Simulation summary

compound; space group; system; theory; remark; theoretical band gap [eV]; experiment
hexagonal Li2Ba2SbBi; P-6m2; shear strain of +1.5% between the [0001] and [11-20] directions; HSE06 hybrid DFT; -; 1.19; -
rhombohedral Cu3TeO3F3; R3; -; DFT (PBEsol); -; 0.00; -
B-Ta2O5; -; +2.25% [100] uniaxial strain, lateral dimensions fixed; GW (G0W0 from r²SCAN); -; 4.46; unstrained Ta2O5 (phase not stated): band gap = 4.2 eV (300 K)
orthorhombic ordered Mg0.5Zn0.5Te; Pmn21; +3% [100] uniaxial strain, lateral dimensions fixed; HLE16; -; 2.38; -
orthorhombic TaNb2WS8; Imm2; -; r²SCAN-L; -; 0.00; -
rhombohedral ZnInSbTe; R3m; -; B3LYP; -; 1.11; -
orthorhombic Cu2ZnSnS4; Pmn21; -; CAM-B3LYP; -; 4.18; -
orthorhombic Ba2CdAs2; Ibam; shear strain of +4.5% between the [001] and [010] directions; DFT-LDA; -; 0.53; -
trigonal SrAg2SeTe; P3m1; +3% biaxial strain parallel to (10-10), zero out-of-plane strain; HSE06 hybrid DFT; -; 1.05; -
orthorhombic Ba2HfOS3; Immm; -1% equibiaxial strain in (001); HSE06 hybrid DFT; -; 2.56; -
monoclinic Al2Ge2O7; C2/m; under 9 GPa; evGW0@r²SCAN; -; 7.36; -
Bi4Te2S; R-3m; -; r²SCAN+D3(BJ)-ATM; -; 0.00; -
ZrRuFeGe; F-43m; -; HSE06 hybrid DFT; -; 1.41; -
YTiGe; P4/nmm; -; r2SCAN meta-GGA; -; 0.00; -
orthorhombic Fe2Pd3Ni3; Pmmm; -2% equibiaxial strain in (001); HSE06 hybrid DFT; -; 0.00; -
orthorhombic Hf2IrPdSi2; Pmn21; -; r2SCAN meta-GGA; -; 0.00; -
monoclinic In2Ga2P2AsSb; C2; -; sX-LDA; -; 0.53; -
MnCoP2; P4/mmm; at 6 GPa; HSE06 hybrid DFT; -; 0.00; -
hexagonal Pd2Sn3; P63/mmc; -4.5% biaxial strain parallel to (10-10), zero out-of-plane strain; BLYP; -; 0.00; -
MoMg6; Fm-3m; -; MS-PBEl; -; 0.00; -
monoclinic C6Br4O6Ru2; C2/m; shear strain of +1.2% between the [100] and [010] directions; GAM; -; 2.21; -
CdZn2S2Se; R3m; -; r²SCAN-L; -; 0.95; -
perovskite SrBiO3; -; +1.5% equibiaxial strain in (010); DFT (PBEsol); -; 0.40; -
monoclinic H4CdO2F2; C2/m; -; HSE06 hybrid DFT; -; 5.63; -
MnC4N6; P42/mnm; -; HSE06 hybrid DFT; not the ground state; 4.21; -
NbCo3Al2; P4/mmm; -; HISS; -; 0.00; -
CrRh2Te4; C2/m; -; DFT (PBEsol); -; 0.00; -
orthorhombic KLiSeO4; Imm2; ordered, space group Imm2; HSE06 hybrid DFT; doubtful: a missing or small moment may come from starting with too little spin, or none; 0.00; -
SnZn3; Pm-3m; -; WC; -; 0.00; -
tetragonal Hg2PbSiP4; I-4; -; WC; -; 0.00; -
hexagonal GeSb4Te7; P-3m1; -; HSE06 hybrid DFT; -; 0.55; GeSb4Te7 (amorphous): optical gap = 0.5 eV (film, optical transmission)
rhombohedral SrPbCl6; R-3m; -; mTASK; -; 1.79; -